First-principles data

At the r²SCAN level, In3NiPd [P-3m1] shows a mean atomic volume of 18.8 A^3/atom.

According to SevenNet-0 (machine-learned potential), neutral titanium on the zirconium site (site 2 of 2) in a sheet of PdTiZr2Te8 (vs. pure elements, 36 atoms/cell) has an E_form of 0.46 eV.

At the MACE-MPA-0 (machine-learned potential) level, Mn substituting for Ti in TiCuAl5 [R3m] (1 in 4) shows a ΔE_sub of -0.16 eV.

At the HSE level, a (100) slab of Ti2Sr2As2OF2 [I4/mmm] (slab thickness = 8.0 Å) (remark: doubtful: this k-mesh is coarse for a metal) shows a VBM depth below vacuum of 2.71 eV.

According to r²SCAN, the (100) surface of YZnSbO [P4/nmm] (6.1 Å film) has a mean distance to the closest neighbouring atom of 2.381 Å, a film thickness (nucleus to nucleus) of 4.927 Å and a shortest interatomic contact of 2.104 Å.

At the r²SCAN level, In2ZnPdPt2Hf3 [Amm2] shows a mean atomic volume of 18.4 A^3/atom.

According to r²SCAN, BiV5Zr6C2 [R3m] (dopants far apart) has a unit cell dimension a of 8.774 Å, a c-axis lattice parameter of 21.36 Å and a minimum Bi–Bi separation of 5.420 Å.

At the GGA-PBEsol level, a (110) slab of Al5Co4Fe [P4/mmm] (slab thickness = 4.0 Å) shows a mean distance to the closest neighbouring atom of 2.431 Å, a film thickness (nucleus to nucleus) of 2.439 Å and a shortest interatomic contact of 2.407 Å.

At the HISS+SOC level, a neutral sulfur-site vacancy (site 1 of 3) in BiCaBS4 [P-1] (28 atoms per supercell) shows a calculated largest energy gap near the Fermi level of 2.235 eV and a calculated gap between the highest occupied and lowest unoccupied levels of 2.235 eV.

At the GGA-PBEsol level, Ga3AlHg2Se4 [Cm] shows a density of 5.974 g/cm3, a mean distance to the closest neighbouring atom of 2.614 Å, a unit cell dimension a of 22.01 Å, a b-axis lattice constant of 3.734 Å, a c-axis lattice parameter of 6.473 Å and a lattice parameter β (conventional cell) of 95.03 degrees.

At the rev-vdW-DF2 level, Re2Mo2S7Se [Pm] shows a density of electronic states g(E) within roughly 0.4 eV on either side of the Fermi level of 0.420 states/eV per atom.

According to GGA-PBEsol, VFe4Au [F-43m] (remark: doubtful) has a unit cell dimension a of 6.624 Å.

At the r²SCAN level, Ga4BP4Sb [R3m] shows a mean atomic volume of 20.1 A^3/atom.

According to LDA, a (100) slab of neptunium diarsenide [P4/nmm] (slab thickness = 5.9 Å) has a density of electronic states g(E) within roughly 0.2 eV on either side of the Fermi level of 3.172 states/eV per atom, a spin polarization P close to the Fermi level of 65.74 % and a largest atomic spin magnetic moment of 3.483 μ_B.

At the HSE12s level, a (100) slab of ordered Ba0.5Ca0.5 [P4/nmm] (slab thickness = 11.7 Å) (remark: doubtful: it includes the strain energy of another functional's geometry) shows a surface energy σ of 0.38 J/m2.

At the GGA-PBEsol level, a (001) slab of Ga5ZnLa6 [Immm] (slab thickness = 7.9 Å) shows a calculated band gap of 0.00 eV.

According to HSE, a neutral phosphorus-site vacancy (5-fold site) in ZnNi4Ca2P3 [P-4m2] (30 atoms per supercell) has a density of electronic states g(E) within roughly 0.4 eV on either side of the Fermi level of 0.321 states/eV per atom.

At the LDA level, Se substituting for S (site 2 of 2) in ScIn3S6 [R3] (1 in 18) (remark: doubtful: it includes the strain energy of another functional's geometry) shows a ΔE_sub of 0.49 eV.

At the HSE level, a neutral Nb vacancy in Ta6Nb [R-3] (35-atom cell) shows a density of electronic states g(E) within roughly 0.4 eV on either side of the Fermi level of 1.044 states/eV per atom.

According to LDA, a 2D sheet of vanadium pentoxide [P2_1/c] (number of layers: 2) has a VBM depth below vacuum of 9.01 eV.

According to GGA-PBEsol, the (110) surface of Cu2HfSe3 [C2/m] (7.5 Å film) has an electron affinity (EA) of 4.23 eV.

At the r²SCAN+SOC level, neutral carbon in an interstitial position in Y8Si3Te4Se [R-3m] (vs. pure elements, 32 atoms/cell) (remark: doubtful: it includes the strain energy of another functional's geometry) shows an E_form of 1.88 eV.

According to HSE06+D3, a 2D sheet of PtZrSSe3 [Pm] (1 layer thick) has a calculated direct gap E_g,dir of 1.565 eV and a reciprocal of the direction-averaged inverse hole effective mass of 0.444 m_e.

According to GGA-PBEsol, a (001) slab of Al3Fe2 [I4/mmm] (slab thickness = 7.1 Å) has a WF of 3.28 eV.

At the BEEF-vdW level, CuAuNi2 [I-4m2] (remark: doubtful: it includes the strain energy of another functional's geometry) shows a heat of formation of 0.10 eV/atom.

According to HSE, a (100) film of MgRh2Zn2 (about 14 Å thick (on the ordered crystal's own axes), with Al for the outermost Zn) has a WF of 4.17 eV.

According to r²SCAN, the (100) surface of PbSn4S5 [I4] (4.6 Å film) has a VBM depth below vacuum of 4.76 eV.

According to HISS, the (101) surface of Y3Ni2Zn [P4/mmm] (6.5 Å film) has a calculated band gap of 0.00 eV.

According to r²SCAN, a substitutional cadmium impurity at the lead site in lead dioxide [Pnma] (with 25% cadmium) has a unit cell dimension a of 8.076 Å, a b-axis lattice constant of 3.522 Å, a c-axis lattice parameter of 5.512 Å, a mean dopant-site bond length (CN = 7) of 2.292 Å and a volumetric strain based on volume per atom of -2.042 %.

At the HISS level, a (101) slab of α″-Fe8N (slab thickness = 4.1 Å) shows a magnetic moment per atom of 2.78 μB/atom.

At the HSE level, a neutral Ge vacancy in SrCu3Ge2 [P63/mmc] (36-atom cell) shows a density of electronic states g(E) within roughly 0.4 eV on either side of the Fermi level of 0.341 states/eV per atom.

According to HSE, a (10-11) slab of strontium titanate [R-3] (slab thickness = 17.8 Å) has a mean distance to the closest neighbouring atom of 1.971 Å, a film thickness (nucleus to nucleus) of 17.31 Å and a shortest interatomic contact of 1.745 Å.